Relaxed structures from a DFT study of the reaction Ti(cyclo[CCHCHCHCH])* → Ti* + cyclo[CCHCHCHCH]* on Al-terminated γ-TiAl(110) precovered with 15.3 Al per nm²

They can include metastable forms and reference structures, such as a clean host or a free molecule. Learned potentials proposed many of the starting structures, and made any amorphous part.

A slab (Al69Ti36), relaxed in rev-vdW-DF2 with the first 48 atoms held:
105
Lattice="12.1905 0 0 -4.0635 11.2331 0 0 0 30" pbc="T T F"
Al 0 1.404 6
Al 4.064 1.404 6
Al 8.127 1.404 6
Al 0 4.212 6
Al 4.064 4.212 6
Al 8.127 4.212 6
Al 0 7.021 6
Al 4.064 7.021 6
Al 8.127 7.021 6
Al 0 9.829 6
Al 4.064 9.829 6
Al 8.127 9.829 6
Ti 2.032 0 7.404
Ti 6.095 0 7.404
Ti 10.159 0 7.404
Ti 2.032 2.808 7.404
Ti 6.095 2.808 7.404
Ti 10.159 2.808 7.404
Ti -2.032 5.617 7.404
Ti 2.032 5.617 7.404
Ti 6.095 5.617 7.404
Ti -2.032 8.425 7.404
Ti 2.032 8.425 7.404
Ti 6.095 8.425 7.404
Al 0 1.404 8.808
Al 4.064 1.404 8.808
Al 8.127 1.404 8.808
Al 0 4.212 8.808
Al 4.064 4.212 8.808
Al 8.127 4.212 8.808
Al 0 7.021 8.808
Al 4.064 7.021 8.808
Al 8.127 7.021 8.808
Al 0 9.829 8.808
Al 4.064 9.829 8.808
Al 8.127 9.829 8.808
Ti 2.032 0 10.212
Ti 6.095 0 10.212
Ti 10.159 0 10.212
Ti 2.032 2.808 10.212
Ti 6.095 2.808 10.212
Ti 10.159 2.808 10.212
Ti -2.032 5.617 10.212
Ti 2.032 5.617 10.212
Ti 6.095 5.617 10.212
Ti -2.032 8.425 10.212
Ti 2.032 8.425 10.212
Ti 6.095 8.425 10.212
Al -0.005 1.411 11.612
Al 4.07 1.402 11.618
Al 8.124 1.399 11.624
Al -0.004 4.216 11.613
Al 4.067 4.209 11.614
Al 8.127 4.212 11.621
Al -0.007 7.022 11.618
Al 4.068 7.013 11.613
Al 8.13 7.025 11.624
Al 0 9.829 11.624
Al 4.066 9.822 11.62
Al 8.124 9.836 11.619
Ti 2.032 0.021 12.985
Ti 10.134 0.016 13.012
Ti 2.031 2.812 12.995
Ti 6.107 2.806 13.002
Ti 10.145 2.814 13.009
Ti 2.029 5.612 12.996
Ti 6.111 5.609 13.008
Ti 10.147 5.617 13.005
Ti -2.052 8.437 13.026
Ti 2.032 8.403 12.983
Ti 6.12 8.409 13.011
Ti 2.053 11.22 13.029
Al -0.011 1.429 14.381
Al 4.083 1.41 14.388
Al 8.113 1.41 14.44
Al 0.003 4.227 14.397
Al 4.061 4.198 14.394
Al -0.021 7.016 14.389
Al 4.075 6.995 14.378
Al 8.14 7.018 14.442
Al -0.001 9.829 14.429
Al 4.087 9.784 14.395
Al 8.104 9.873 14.392
Al 8.126 4.214 14.468
Al 2.052 0.06 15.793
Al 2.037 2.836 15.845
Al 6.07 2.782 15.842
Al 10.178 2.874 15.835
Al -2.009 5.648 15.847
Al 2.027 5.59 15.846
Al 6.076 5.561 15.835
Al 2.013 8.368 15.788
Al 10.081 0.076 15.874
Al -2.077 8.434 15.899
Al 6.166 8.364 15.87
Al 2.081 11.226 15.902
Al 4.071 9.619 17.245
Al 8.108 10.055 17.238
Al 4.075 1.391 17.306
Al -0.028 1.511 17.307
Al 4.066 4.179 17.312
Al -0.002 4.253 17.312
Al 4.09 6.927 17.303
Al -0.01 7.039 17.308
Al 0.003 9.831 17.328
